DFT results

| compound | symmetry | system | method | remark | result |
|---|---|---|---|---|---|
| NiTa2Se6 | C2/m | at 1.5 GPa | rVV10 | - | average volume per atom 21.8 Å^3/atom |
| WReS2Te2 | Cm | at 2 GPa | rVV10 | - | average volume per atom 21.6 Å^3/atom |
| cubic O6Pb2ScTa | - | - | DFT-PBEsol | - | average volume per atom 13.3 Å^3/atom |
| orthorhombic Au3CoIn3Sn | No. 25 | collinear AFM, moments changing sign from one (100) plane to the next | DFT-r2SCAN | doubtful: it includes the strain energy of another functional's geometry | energy difference ΔE relative to the calculation started from ferromagnetic (FM) order 99.81 meV per Co atom |
| hexagonal Fe6NbV | No. 187 | - | MACE-MPA-0 (machine-learned potential) | - | formation energy per atom 0.04 eV atom⁻¹ |
| TaCo2Al5 | I4/mmm | - | r2SCAN+rVV10 | - | formation energy per atom -0.43 eV atom⁻¹ |
| TaTiSi | P4/nmm | - | mBEEF | - | average volume per atom 16.2 Å^3/atom |
| Pd12In3Sn | P4/mmm | - | SevenNet-l3i5 (machine-learned potential) | - | average volume per atom 16.6 Å^3/atom |
| monoclinic CH7P7O4 | No. 7 | +2% isotropic strain within the (100) plane | HSE06+D3 | - | distance from P to its farthest first-shell neighbor 2.266 Å; strain perpendicular to the (100) plane -0.647 % |
| NbIr2Co | Ama2 | - | DFT-PBEsol | - | average volume per atom 13.8 Å^3/atom |
| orthorhombic FeIr3Ta2 | No. 65 | - | DFT-r2SCAN | - | average volume per atom 14.6 Å^3/atom |
| rhombohedral Cr3RuTa2 | No. 166 | - | PET-OMat-S (machine-learned potential) | - | VRH shear modulus G 59.27 GPa; Hill-averaged Young's modulus 163.5 GPa; elastic stiffness c11 309.8 GPa; elastic stiffness c12 178.9 GPa; elastic stiffness c13 190.6 GPa; elastic stiffness c33 295.0 GPa |